Relaxed structures from a DFT study of interstitial C near the interface of nitrided SiO2 on the polar faces of 4H-SiC

They can include metastable forms and reference structures, such as a clean host or a free molecule. Learned potentials proposed many of the starting structures, and made any amorphous part.

A periodic cell (C84H3N13O62Si122, charge +3, net moment 1 μB), relaxed in r2SCAN:
284
Lattice="11.0972 0 0 -0.4268 11.089 0 -0.4669 -0.38 26.8402" pbc="T T T"
C 7.988 0.698 0.526
C 2.019 2.056 0.696
C 6.34 6.521 0.706
C 3.277 7.289 0.665
C 0.202 7.946 0.662
C 10.13 2.933 0.773
C 1.208 5.056 0.848
N 5.003 1.38 0.906
N 7.088 3.605 0.949
N 4.178 4.284 0.937
N 8.372 8.785 0.878
N 5.403 9.572 0.853
N 2.449 10.25 0.935
N 10.543 10.966 0.892
N 9.243 5.82 0.998
Si 5.019 7.858 1.226
Si 7.101 10.012 1.22
Si 1.576 0.324 1.332
Si 9.729 1.131 1.276
Si 6.686 1.891 1.294
Si 3.745 2.587 1.295
Si 5.826 4.786 1.339
Si 8.046 7.079 1.347
Si 1.988 8.551 1.303
Si 10.049 9.285 1.269
Si 4.133 10.757 1.328
Si 0.761 3.327 1.394
Si 8.783 4.125 1.375
Si 2.933 5.522 1.388
Si -0.16 6.25 1.434
C 1.581 0.377 3.239
C 9.689 1.125 3.199
C 6.716 1.848 3.22
C 3.702 2.595 3.235
C 5.832 4.847 3.228
C 4.986 7.781 3.174
C 1.988 8.498 3.215
C 10.123 9.232 3.2
C 7.129 10.025 3.172
C 4.141 10.738 3.233
C 0.745 3.33 3.278
C 8.837 4.077 3.276
C 2.873 5.567 3.276
C -0.126 6.285 3.301
C 7.971 7.063 3.259
Si 5.425 3.083 3.726
Si 6.274 0.129 3.847
Si 7.557 5.324 3.75
Si 6.684 8.302 3.825
Si 3.699 9.014 3.839
Si 8.841 10.478 3.826
Si 3.289 0.869 3.866
Si 0.305 1.598 3.865
Si 8.419 2.336 3.859
Si 2.446 3.838 3.881
Si 10.556 4.559 3.89
Si 4.563 6.083 3.853
Si 1.58 6.794 3.886
Si 9.688 7.532 3.88
Si 0.72 9.737 3.856
C 6.724 3.962 5.456
C 5.575 3.191 5.747
C 8.843 10.454 5.744
C 6.278 0.121 5.764
C 3.326 0.91 5.775
C 0.323 1.599 5.767
C 8.468 2.291 5.783
C 2.461 3.854 5.779
C 10.563 4.564 5.782
C 7.445 5.148 5.753
C 4.512 6.129 5.77
C 1.558 6.804 5.786
C 9.65 7.496 5.781
C 6.673 8.267 5.753
C 3.694 9.032 5.76
C 0.725 9.735 5.763
Si 1.591 0.368 6.401
Si 9.744 1.055 6.405
Si 0.746 3.316 6.411
Si 2.815 5.59 6.426
Si -0.139 6.3 6.42
Si 4.961 7.845 6.429
Si 1.996 8.522 6.426
Si 10.118 9.246 6.415
Si 7.146 9.988 6.412
Si 4.14 10.739 6.422
Si 6.816 1.742 6.466
Si 3.655 2.613 6.455
Si 8.95 3.974 6.45
Si 7.962 7.132 6.464
Si 5.637 5.048 6.636
C 1.593 0.364 8.275
C 9.702 1.093 8.276
C 6.708 1.863 8.308
C 3.75 2.618 8.295
C 0.741 3.336 8.282
C 8.826 4.088 8.279
C 2.87 5.569 8.297
C -0.138 6.307 8.286
C 7.967 7.028 8.314
C 4.985 7.787 8.313
C 2.003 8.514 8.319
C 10.12 9.252 8.302
C 7.128 9.991 8.298
C 4.141 10.733 8.308
C 5.83 4.838 8.393
Si 2.026 2.072 8.906
Si 10.11 2.821 8.889
Si 1.155 5.098 8.912
Si -0.105 -0.115 8.955
Si 8.005 0.615 8.961
Si 4.997 1.358 8.964
Si 7.142 3.583 8.968
Si 4.102 4.335 9.013
Si 9.277 5.806 8.957
Si 6.262 6.59 9.009
Si 3.276 7.29 8.982
Si 0.294 8.021 8.971
Si 8.42 8.783 8.961
Si 5.418 9.506 8.969
Si 2.431 10.235 8.973
C 10.087 2.838 10.723
C -0.104 -0.098 10.846
C 7.99 0.634 10.838
C 4.994 1.372 10.84
C 2.048 2.072 10.754
C 7.138 3.6 10.837
C 1.163 5.11 10.76
C 9.269 5.802 10.841
C 8.415 8.779 10.838
C 4.139 4.332 10.884
C 6.273 6.555 10.868
C 3.279 7.273 10.874
C 0.28 8.018 10.866
C 5.414 9.489 10.855
C 2.426 10.232 10.871
Si 0.735 3.339 11.177
Si 1.593 0.394 11.531
Si 9.715 1.142 11.462
Si 6.7 1.872 11.469
Si 3.703 2.6 11.498
Si 8.87 4.067 11.469
Si 5.864 4.826 11.515
Si 2.837 5.549 11.528
Si -0.12 6.28 11.519
Si 7.994 7.052 11.471
Si 4.979 7.762 11.531
Si 1.983 8.5 11.513
Si 10.123 9.281 11.502
Si 7.118 9.999 11.482
Si 4.139 10.729 11.489
C 0.736 3.33 12.895
C 9.728 1.173 13.346
C 6.686 1.887 13.323
C 8 7.061 13.319
C 3.689 2.612 13.389
C 8.903 4.052 13.371
C 5.905 4.834 13.408
C 2.823 5.507 13.445
C 4.967 7.728 13.435
C 1.968 8.49 13.382
C 10.113 9.315 13.397
C 7.111 10.011 13.355
C 4.139 10.717 13.365
C 1.594 0.419 13.504
C -0.127 6.255 13.456
Si 0.361 1.84 13.923
Si 2.213 3.738 13.918
Si -0.372 4.386 13.931
Si 6.257 0.163 13.975
Si 3.336 0.889 14.035
Si 8.408 2.359 13.951
Si 5.424 3.13 14.021
Si 7.665 5.334 13.952
Si 9.678 7.588 13.987
Si 6.7 8.267 14.001
Si 3.681 8.99 13.955
Si 8.806 10.555 13.97
Si 4.551 5.967 14.085
Si 1.568 6.741 14.112
Si 0.719 9.745 14.098
C 0.736 3.298 15.216
H 6.71 8.263 15.479
O 3.643 0.971 15.649
O 8.394 2.192 15.582
O 7.958 5.456 15.555
O 3.483 8.959 15.57
O 8.556 10.743 15.595
N 6.305 0.415 15.707
O 4.552 5.681 15.711
N 9.499 7.785 15.685
N 5.379 3.107 15.768
N 0.735 9.433 15.833
N 1.641 6.806 15.873
Si 7.928 0.757 16.227
Si 5.06 1.468 16.325
H 0.72 3.272 16.304
Si 2.136 8.448 16.327
Si 8.994 6.323 16.458
O 10.373 5.45 16.686
Si -0.626 8.785 16.724
Si 5.016 4.501 16.762
Si 0.62 6.258 17.194
O 6.137 5.176 17.721
O 0.035 7.688 17.731
O 7.917 0.872 17.798
O 3.914 3.934 17.841
O 8.236 6.771 17.776
O 2.602 8.423 17.844
O 9.748 9.698 17.839
O 4.912 1.525 17.934
Si 6.881 6.351 18.547
O 1.173 5.653 18.607
O 5.964 7.677 18.697
O 0.295 0.645 18.833
Si 3.998 2.599 18.778
O 2.522 1.993 18.991
Si 10.015 10.475 19.232
Si 7.626 0.386 19.308
O 6.036 10.339 19.347
Si 2.48 8.853 19.387
O 2.088 10.42 19.391
Si 1.731 0.738 19.586
O 9.015 -0.23 19.815
Si 5.544 8.833 19.756
O 7.441 5.804 19.951
Si 0.695 6.368 20.028
O 3.957 8.769 20.02
O 10.156 6.21 20.114
O 1.441 7.827 20.107
O 7.412 1.738 20.164
O 4.643 2.834 20.229
O -0.371 9.791 20.559
Si 8.82 5.521 20.754
O 8.94 3.896 20.886
O 1.419 0.852 21.187
O 6.242 8.431 21.154
Si 7.934 2.713 21.359
O 1.209 5.626 21.383
Si 5.142 2.62 21.745
Si 0.215 10.651 21.825
O 6.563 3.375 21.943
O 5.422 1.066 22.147
O 8.595 6.158 22.218
O 7.575 10.44 22.166
O 8.678 1.839 22.514
Si 6.603 9.205 22.505
O 10.534 0.009 22.783
O 3.995 3.12 22.761
O 1.268 9.879 22.796
Si 8.984 0.321 22.986
Si 1.308 5.77 22.978
O 5.298 9.796 23.255
O 2.372 6.907 23.427
Si 5.267 0.227 23.515
Si 7.733 6.628 23.471
O 7.345 8.182 23.473
O 1.83 4.37 23.572
O 6.389 5.729 23.631
O -0.082 6.135 23.719
O 3.714 0.216 23.89
Si 3.193 3.663 24.032
Si 2.032 10.34 24.147
O 8.642 0.015 24.569
O 4.587 7.324 24.749
O 6.13 0.861 24.77
O 4.206 4.681 24.793
Si 5.299 5.866 24.794
O 8.626 6.521 24.805
Si 2.985 7.519 24.774
O 2.553 9.046 24.951
O 1.502 0.115 25.129
O 2.661 2.536 25.082
Si 10.124 6.053 25.055
O -0.055 2.154 25.188
O 8.254 2.38 25.347
Si 7.598 0.867 25.462
O 9.991 4.474 25.464
Si 1.425 1.645 25.636
Si 9.733 2.912 25.774
O 2.497 6.687 26.107
O -0.296 7.14 26.108
O 6.161 5.848 26.175
H 0.782 4.682 26.597

A periodic cell (C84H3N13O62Si122, charge +4), relaxed in r2SCAN:
284
Lattice="11.0972 0 0 -0.4268 11.089 0 -0.4669 -0.38 26.8402" pbc="T T T"
C 7.983 0.68 0.51
C 2.003 2.042 0.681
C 6.333 6.505 0.701
C 3.27 7.277 0.658
C 0.195 7.933 0.656
C 10.122 2.92 0.762
C 1.2 5.045 0.847
N 5.398 9.561 0.846
N 4.993 1.366 0.888
N 7.078 3.59 0.936
N 4.164 4.269 0.921
N 8.363 8.765 0.882
N 2.441 10.237 0.929
N 10.534 10.949 0.881
N 9.234 5.806 1.002
Si 5.014 7.847 1.211
Si 7.095 9.998 1.204
Si 1.566 0.309 1.314
Si 9.722 1.116 1.256
Si 6.68 1.871 1.258
Si 3.728 2.572 1.256
Si 5.812 4.771 1.315
Si 8.036 7.059 1.345
Si 1.981 8.538 1.294
Si 10.042 9.27 1.258
Si 4.125 10.743 1.31
Si 0.751 3.315 1.383
Si 8.775 4.109 1.357
Si 2.925 5.512 1.378
Si -0.167 6.238 1.428
C 1.569 0.362 3.226
C 9.686 1.109 3.186
C 6.713 1.828 3.196
C 3.679 2.575 3.211
C 5.817 4.815 3.213
C 4.985 7.77 3.168
C 1.982 8.487 3.211
C 10.115 9.217 3.195
C 7.126 10.012 3.166
C 4.135 10.726 3.222
C 0.735 3.322 3.271
C 8.824 4.055 3.268
C 2.87 5.558 3.273
C -0.134 6.274 3.302
C 7.961 7.033 3.279
Si 5.399 3.05 3.633
Si 7.53 5.287 3.733
Si 6.268 0.114 3.83
Si 8.421 2.31 3.842
Si 4.564 6.072 3.841
Si 6.683 8.292 3.813
Si 3.692 9.004 3.827
Si 0.713 9.725 3.845
Si 8.838 10.466 3.816
Si 3.272 0.848 3.852
Si 0.301 1.589 3.854
Si 2.437 3.831 3.869
Si 10.543 4.548 3.884
Si 1.575 6.784 3.883
Si 9.681 7.521 3.871
C 5.474 2.999 5.689
C 6.423 3.896 5.672
C 7.346 4.889 5.686
C 8.847 10.451 5.74
C 6.27 0.11 5.754
C 3.298 0.886 5.763
C 0.323 1.597 5.758
C 8.469 2.266 5.771
C 2.468 3.85 5.769
C 10.539 4.561 5.778
C 4.511 6.163 5.764
C 1.559 6.795 5.785
C 9.667 7.506 5.78
C 6.669 8.284 5.754
C 3.681 9.045 5.752
C 0.724 9.73 5.756
Si 1.585 0.361 6.396
Si 9.749 1.055 6.398
Si 3.637 2.575 6.435
Si 0.739 3.316 6.406
Si 8.927 3.946 6.446
Si 2.823 5.584 6.429
Si -0.135 6.29 6.424
Si 4.942 7.889 6.43
Si 1.991 8.517 6.426
Si 10.137 9.269 6.42
Si 7.153 10.014 6.419
Si 4.125 10.743 6.42
Si 6.855 1.695 6.484
Si 8.026 7.333 6.534
Si 5.753 5.353 6.728
C 1.598 0.372 8.271
C 9.706 1.103 8.272
C 6.714 1.874 8.309
C 3.765 2.629 8.279
C 0.746 3.345 8.275
C 8.828 4.098 8.274
C 2.875 5.579 8.295
C -0.135 6.314 8.286
C 7.972 7.048 8.332
C 4.989 7.802 8.314
C 2.006 8.521 8.318
C 10.129 9.265 8.304
C 7.134 10.008 8.302
C 4.144 10.743 8.305
C 5.84 4.874 8.421
Si 2.029 2.082 8.903
Si 10.115 2.831 8.89
Si 1.16 5.105 8.914
Si -0.097 -0.098 8.962
Si 8.014 0.634 8.975
Si 5 1.367 8.967
Si 7.151 3.598 8.975
Si 4.103 4.348 9.009
Si 9.291 5.808 8.963
Si 3.275 7.299 8.989
Si 0.301 8.029 8.977
Si 8.435 8.824 8.986
Si 5.42 9.525 8.978
Si 2.433 10.243 8.976
Si 6.265 6.627 9.056
C 2.056 2.084 10.75
C 10.093 2.849 10.722
C -0.098 -0.085 10.849
C 7.996 0.647 10.845
C 4.999 1.382 10.839
C 7.143 3.611 10.84
C 1.169 5.121 10.759
C 9.273 5.813 10.842
C 4.145 4.342 10.88
C 6.28 6.574 10.894
C 3.286 7.284 10.877
C 0.285 8.028 10.868
C 8.422 8.793 10.85
C 5.419 9.501 10.858
C 2.431 10.242 10.871
Si 0.741 3.351 11.178
Si 1.601 0.404 11.537
Si 9.722 1.155 11.471
Si 6.704 1.884 11.477
Si 3.709 2.611 11.502
Si 8.875 4.076 11.475
Si 5.867 4.834 11.526
Si 2.843 5.558 11.533
Si -0.113 6.29 11.525
Si 8.005 7.064 11.488
Si 4.98 7.778 11.549
Si 1.989 8.511 11.52
Si 10.136 9.294 11.514
Si 7.121 10.014 11.494
Si 4.143 10.742 11.495
C 0.743 3.337 12.896
C 6.691 1.898 13.326
C 8.007 7.072 13.328
C 9.734 1.183 13.35
C 3.695 2.623 13.389
C 8.909 4.061 13.373
C 5.91 4.844 13.413
C 2.83 5.517 13.445
C 4.972 7.74 13.445
C 1.974 8.501 13.384
C 10.12 9.325 13.402
C 7.117 10.021 13.361
C 4.145 10.728 13.367
C 1.601 0.428 13.505
C -0.12 6.264 13.457
Si 0.368 1.849 13.928
Si 2.221 3.748 13.921
Si -0.365 4.396 13.936
Si 6.262 0.175 13.983
Si 3.342 0.9 14.04
Si 8.413 2.368 13.958
Si 5.429 3.139 14.03
Si 7.67 5.343 13.96
Si 9.686 7.597 13.996
Si 6.706 8.278 14.013
Si 3.685 9.003 13.964
Si 8.812 10.566 13.978
Si 4.555 5.976 14.094
Si 1.575 6.752 14.118
Si 0.726 9.754 14.107
C 0.744 3.308 15.216
H 6.717 8.274 15.49
O 8.399 2.201 15.586
O 7.965 5.463 15.559
O 3.485 8.975 15.575
O 8.561 10.754 15.598
N 6.31 0.425 15.71
O 3.647 0.981 15.651
O 4.554 5.686 15.716
N 9.503 7.794 15.689
N 5.383 3.115 15.771
N 0.739 9.441 15.836
N 1.65 6.815 15.873
Si 7.932 0.766 16.236
Si 5.064 1.477 16.334
H 0.729 3.283 16.305
Si 2.142 8.457 16.337
Si 9.002 6.329 16.464
O 10.383 5.457 16.677
Si -0.623 8.793 16.731
Si 5.019 4.508 16.772
Si 0.628 6.263 17.196
O 6.146 5.181 17.72
O 0.043 7.694 17.731
O 7.919 0.879 17.805
O 3.916 3.939 17.845
O 8.246 6.774 17.782
O 2.609 8.425 17.85
O 9.747 9.704 17.839
O 4.917 1.532 17.939
O 1.179 5.655 18.605
Si 6.889 6.354 18.552
O 5.972 7.68 18.692
O 0.308 0.643 18.833
Si 4.003 2.607 18.787
O 2.531 1.996 19.004
Si 10.021 10.479 19.233
Si 7.631 0.39 19.317
Si 2.489 8.853 19.396
O 6.045 10.34 19.352
O 2.099 10.42 19.399
Si 1.74 0.736 19.593
O 9.024 -0.218 19.821
Si 5.553 8.832 19.756
O 7.448 5.802 19.953
Si 0.703 6.366 20.03
O 3.967 8.766 20.024
O 10.164 6.209 20.116
O 1.45 7.824 20.111
O 7.414 1.741 20.171
O 4.656 2.85 20.233
O -0.366 9.783 20.553
Si 8.826 5.522 20.756
O 8.946 3.898 20.897
O 1.422 0.844 21.194
O 6.254 8.422 21.151
Si 7.942 2.713 21.367
O 1.218 5.617 21.381
Si 5.149 2.619 21.747
Si 0.22 10.638 21.821
O 6.571 3.367 21.962
O 5.415 1.06 22.138
O 8.599 6.166 22.218
O 7.568 10.441 22.164
O 8.693 1.835 22.516
Si 6.602 9.201 22.501
O 10.539 -0.012 22.784
O 4.001 3.114 22.766
O 1.271 9.861 22.792
Si 8.992 0.313 22.976
Si 1.315 5.762 22.974
O 5.29 9.786 23.244
O 2.381 6.897 23.426
Si 5.26 0.216 23.501
Si 7.732 6.632 23.467
O 7.343 8.185 23.481
O 1.833 4.364 23.578
O 6.388 5.731 23.628
O -0.075 6.129 23.717
O 3.709 0.207 23.89
Si 3.196 3.656 24.032
Si 2.031 10.326 24.14
O 8.65 0.009 24.564
O 6.125 0.849 24.761
O 4.208 4.672 24.802
Si 5.301 5.857 24.792
O 8.624 6.517 24.804
O 4.588 7.316 24.777
Si 2.985 7.511 24.773
Si 10.122 6.046 25.043
O 2.551 9.037 24.956
O 1.496 0.102 25.123
O 2.658 2.529 25.084
O -0.064 2.146 25.173
O 8.243 2.374 25.343
Si 7.596 0.858 25.439
O 9.985 4.469 25.465
Si 1.416 1.635 25.615
Si 9.725 2.905 25.756
O 2.485 6.677 26.105
O -0.298 7.127 26.107
O 6.171 5.831 26.175
H 0.773 4.677 26.595

A periodic cell (C84H3N13O62Si122, charge +2), relaxed in r2SCAN:
284
Lattice="11.0972 0 0 -0.4268 11.089 0 -0.4669 -0.38 26.8402" pbc="T T T"
C 7.989 0.691 0.523
C 2.032 2.045 0.691
C 6.347 6.504 0.736
C 3.289 7.278 0.675
C 0.214 7.94 0.657
C 10.134 2.93 0.775
C 1.223 5.047 0.841
N 5.006 1.365 0.9
N 8.379 8.777 0.872
N 5.41 9.557 0.852
N 2.456 10.238 0.928
N 10.551 10.957 0.874
N 7.099 3.598 0.96
N 4.198 4.273 0.96
N 9.253 5.812 0.997
Si 5.031 7.843 1.25
Si 7.107 9.999 1.224
Si 1.584 0.313 1.329
Si 9.736 1.12 1.264
Si 6.68 1.887 1.31
Si 3.76 2.575 1.329
Si 1.999 8.54 1.307
Si 10.053 9.277 1.262
Si 4.143 10.746 1.333
Si 0.774 3.316 1.384
Si 8.781 4.124 1.395
Si 5.844 4.769 1.407
Si 2.951 5.507 1.401
Si -0.149 6.244 1.424
Si 8.052 7.069 1.375
C 1.585 0.365 3.231
C 9.697 1.11 3.179
C 6.704 1.84 3.209
C 3.721 2.578 3.239
C 4.998 7.763 3.182
C 1.998 8.488 3.215
C 10.133 9.225 3.189
C 7.132 10.017 3.169
C 4.146 10.722 3.233
C 0.764 3.316 3.26
C 8.84 4.073 3.293
C 5.857 4.818 3.285
C 2.888 5.555 3.279
C -0.108 6.287 3.284
C 7.985 7.051 3.262
Si 0.309 1.589 3.849
Si 8.405 2.305 3.806
Si 10.588 4.558 3.841
Si 6.699 8.29 3.837
Si 3.715 8.996 3.841
Si 8.843 10.465 3.813
Si 6.277 0.126 3.853
Si 3.292 0.858 3.868
Si 5.43 3.077 3.869
Si 2.47 3.818 3.882
Si 7.548 5.332 3.876
Si 4.585 6.058 3.883
Si 1.599 6.781 3.884
Si 9.697 7.529 3.875
Si 0.728 9.727 3.85
C 8.408 2.278 5.708
C 10.61 4.569 5.734
C 8.841 10.453 5.732
C 6.278 0.131 5.77
C 3.296 0.865 5.774
C 0.308 1.594 5.758
C 5.44 3.085 5.772
C 2.467 3.825 5.776
C 7.569 5.307 5.791
C 4.586 6.056 5.784
C 1.588 6.783 5.788
C 9.693 7.524 5.775
C 6.697 8.271 5.761
C 3.715 8.996 5.761
C 0.731 9.726 5.76
Si 8.88 4.025 6.039
Si 1.592 0.356 6.381
Si 9.708 1.065 6.352
Si 6.7 1.851 6.389
Si 3.737 2.588 6.392
Si 0.773 3.313 6.367
Si 5.845 4.81 6.399
Si 2.876 5.558 6.398
Si -0.126 6.306 6.387
Si 7.988 7.053 6.396
Si 4.994 7.78 6.405
Si 2.013 8.507 6.405
Si 10.126 9.243 6.391
Si 7.129 9.993 6.388
Si 4.142 10.719 6.395
C 9.179 3.73 7.87
C 1.593 0.355 8.272
C 9.705 1.022 8.25
C 6.716 1.885 8.303
C 3.751 2.602 8.282
C 0.803 3.321 8.265
C 5.782 4.854 8.303
C 2.848 5.571 8.286
C -0.154 6.3 8.286
C 7.944 7.114 8.306
C 4.98 7.788 8.306
C 2.007 8.51 8.312
C 10.121 9.237 8.298
C 7.114 10.023 8.293
C 4.141 10.726 8.301
C 8.471 4.453 8.629
Si 7.984 0.636 8.949
Si 4.991 1.351 8.943
Si 2.08 2.053 8.893
Si 10.303 2.628 8.883
Si 1.153 5.096 8.906
Si 8.397 8.832 8.947
Si -0.515 10.931 8.94
Si 4.086 4.338 8.956
Si 6.241 6.577 8.962
Si 3.28 7.284 8.961
Si 0.309 8.028 8.957
Si 5.413 9.502 8.95
Si 2.436 10.23 8.956
Si 6.863 3.575 9.066
Si 9.276 6.086 9.069
C 10.085 2.842 10.685
C -0.11 -0.096 10.841
C 7.983 0.645 10.84
C 4.987 1.369 10.838
C 2.044 2.072 10.751
C 1.155 5.116 10.762
C 8.406 8.796 10.841
C 7.098 3.597 10.895
C 4.132 4.337 10.864
C 9.272 5.847 10.904
C 6.267 6.553 10.855
C 3.273 7.276 10.868
C 0.278 8.024 10.866
C 5.409 9.492 10.851
C 2.421 10.234 10.867
Si 0.742 3.345 11.171
Si 1.59 0.396 11.521
Si 9.705 1.139 11.455
Si 6.683 1.854 11.488
Si 3.7 2.605 11.484
Si 8.86 4.073 11.453
Si 5.831 4.848 11.531
Si 2.837 5.553 11.514
Si -0.102 6.296 11.543
Si 7.961 7.084 11.49
Si 4.973 7.765 11.517
Si 1.984 8.505 11.506
Si 10.115 9.287 11.499
Si 7.108 10.009 11.479
Si 4.134 10.728 11.481
C 0.722 3.333 12.889
C 9.72 1.179 13.341
C 6.674 1.887 13.338
C 7.984 7.074 13.335
C 3.682 2.618 13.384
C 8.895 4.055 13.357
C 5.892 4.844 13.423
C 2.816 5.511 13.443
C 4.958 7.733 13.433
C 1.962 8.494 13.382
C 10.106 9.32 13.399
C 7.101 10.018 13.359
C 4.131 10.721 13.364
C 1.587 0.422 13.501
C -0.13 6.262 13.472
Si 0.354 1.842 13.917
Si 8.4 2.362 13.947
Si 2.205 3.742 13.908
Si -0.378 4.389 13.928
Si 6.246 0.164 13.982
Si 3.329 0.894 14.029
Si 5.411 3.135 14.024
Si 7.656 5.34 13.951
Si 9.67 7.596 13.99
Si 6.683 8.278 14.009
Si 3.674 8.995 13.951
Si 8.797 10.56 13.967
Si 4.538 5.975 14.091
Si 1.567 6.747 14.116
Si 0.713 9.75 14.095
C 0.727 3.3 15.211
H 6.69 8.278 15.488
O 3.635 0.976 15.646
O 8.388 2.2 15.58
O 7.971 5.448 15.552
O 3.48 8.965 15.568
O 8.551 10.753 15.593
N 6.297 0.418 15.714
O 4.537 5.688 15.72
N 9.496 7.789 15.69
N 5.367 3.112 15.772
N 0.731 9.439 15.832
N 1.644 6.814 15.879
Si 7.921 0.764 16.226
Si 5.05 1.472 16.326
H 0.714 3.274 16.299
Si 2.134 8.459 16.326
Si 8.997 6.324 16.458
O 10.377 5.455 16.693
Si -0.628 8.79 16.724
Si 5.007 4.505 16.765
Si 0.623 6.267 17.199
O 6.136 5.178 17.717
O 0.034 7.695 17.734
O 7.916 0.88 17.797
O 8.235 6.77 17.774
O 2.595 8.446 17.845
O 9.746 9.703 17.837
O 4.9 1.526 17.935
O 3.91 3.94 17.851
Si 6.882 6.35 18.547
O 1.175 5.662 18.611
O 5.966 7.677 18.694
O 0.301 0.644 18.828
Si 3.996 2.604 18.786
O 2.518 2.002 19.003
Si 10.017 10.478 19.232
Si 7.626 0.389 19.308
O 6.039 10.34 19.339
Si 2.48 8.862 19.392
O 2.097 10.432 19.41
Si 1.729 0.744 19.596
O 9.016 -0.226 19.811
Si 5.548 8.834 19.755
O 7.444 5.8 19.947
Si 0.696 6.373 20.037
O 3.961 8.768 20.015
O 10.156 6.212 20.117
O 1.441 7.835 20.106
O 7.414 1.742 20.159
O 4.652 2.835 20.231
O -0.37 9.795 20.556
Si 8.82 5.519 20.76
O 8.944 3.894 20.883
O 6.248 8.431 21.149
O 1.402 0.861 21.192
Si 7.938 2.71 21.362
O 1.215 5.633 21.385
Si 5.147 2.619 21.752
Si 0.212 10.65 21.832
O 6.569 3.377 21.94
O 5.436 1.066 22.143
O 8.586 6.154 22.219
O 7.578 10.433 22.16
O 8.684 1.83 22.506
Si 6.605 9.2 22.507
O 10.528 -0.004 22.787
O 3.997 3.117 22.758
O 1.274 9.878 22.786
Si 8.979 0.313 22.995
Si 1.311 5.77 22.986
O 5.298 9.795 23.244
O 2.369 6.908 23.433
Si 5.273 0.227 23.515
Si 7.732 6.618 23.485
O 7.343 8.172 23.469
O 1.836 4.365 23.559
O 6.398 5.712 23.65
O -0.086 6.125 23.711
O 3.715 0.219 23.864
Si 3.194 3.657 24.036
Si 2.04 10.339 24.143
O 8.63 0.002 24.568
O 4.599 7.314 24.728
O 6.133 0.858 24.765
O 4.206 4.675 24.789
Si 5.305 5.854 24.817
O 8.637 6.523 24.806
Si 2.999 7.516 24.779
O 2.575 9.048 24.934
O 1.504 0.112 25.113
O 2.659 2.525 25.069
Si 10.132 6.045 25.061
O -0.052 2.147 25.189
O 8.263 2.367 25.338
Si 7.597 0.86 25.479
O 9.993 4.465 25.451
Si 1.429 1.638 25.646
Si 9.736 2.905 25.784
O 2.515 6.689 26.108
O -0.279 7.136 26.096
O 6.153 5.837 26.196
H 0.806 4.676 26.59
